{"compound": "hydroxylated monoclinic HfO₂(1̄11) surface (2.3 terminal OH/nm², 2.3 bridging OH/nm²)", "system": "C atom (in C6H15HfN2; bonded to 3 H and N; one of 2 alike) of the adsorbed product of the step O-Hf(NEtMe)3* → O-Hf(NEtMe)(NMeCHMe)* + HNEtMe (earlier: Hf(NEtMe)4 binds at O-H and loses NEtMe as HNEtMe), surface coverage 0.76 nm⁻²", "method": "HSE06 ΔSCF on r2SCAN+rVV10 geometries", "remark": "its lab check passed, but had no case like this; the product may have lower forms", "core-level C 1s binding energy (from the vacuum level of the adsorbate-free surface, calibrated to one measured line) [eV]": 290.61}